{"compound": "tetragonal Cr2Ga", "space_group": "I4/mmm, tetragonal", "method": "r2SCAN", "atomic volume [Å³/atom]": 12.3}
{"compound": "trigonal ScTi", "space_group": "P-3m1, trigonal", "system": "2 + 2 superlattice", "method": "SevenNet-l3i5 (machine-learned potential)", "E_f [eV per atom]": 0.01}
{"compound": "tetragonal RuIn3", "space_group": "P42/mnm, tetragonal", "system": "+2% biaxial strain in the (110) plane, other dimensions held", "method": "HSE06", "theoretical band gap E_g [eV]": 0.57}
{"compound": "rhombohedral Na2InAsI6", "space_group": "R3, rhombohedral", "method": "HSE06", "lowest zone-center optical phonon frequency (negative if imaginary) [cm⁻¹]": 25.88}
{"compound": "Ta2Nb2S7Se", "space_group": "P3m1", "method": "rev-vdW-DF2", "average DOS within approximately ±0.4 eV of the Fermi level [states/eV per atom]": 0.501}
{"compound": "AgSn2", "space_group": "R-3m", "method": "r2SCAN", "E_f [eV per atom]": 0.12}
{"compound": "trigonal SrMgPt2Si2", "space_group": "P-3m1, trigonal", "method": "TM", "average DOS within approximately ±0.2 eV of the Fermi level [states/eV per atom]": 0.380}
{"compound": "tetragonal Mg3ZnO4", "space_group": "P4/nmm, tetragonal", "system": "-2.25% biaxial strain in the (001) plane, other dimensions held", "method": "rigid-ion Morse (force field)", "energy difference ΔE with respect to the unstrained lattice [meV atom⁻¹]": 13.42, "half-trace of the in-plane stress tensor (compression negative) [GPa]": -10.93}
{"compound": "cubic Rb3TeH", "space_group": "Pm-3m, cubic", "method": "HSE12", "theoretical minimum direct energy gap [eV]": 3.719}
{"compound": "tetragonal BaAuInGe2", "space_group": "I4mm, tetragonal", "method": "PBEsol", "theoretical band gap E_g [eV]": 0.00}
{"compound": "rhombohedral BaSc2HfO6", "space_group": "R3, rhombohedral", "method": "r2SCAN", "density [g/cc]": 6.238, "average nearest-neighbor distance ⟨d_NN⟩ [angstrom]": 2.117, "a [angstrom]": 5.593, "c-axis lattice parameter [angstrom]": 14.79, "mean bond length at the Sc site for 6-fold coordination [angstrom]": 2.141}
{"compound": "tetragonal LiGaSnS4", "space_group": "I-4, tetragonal", "method": "mBEEF", "theoretical band gap E_g [eV]": 2.82}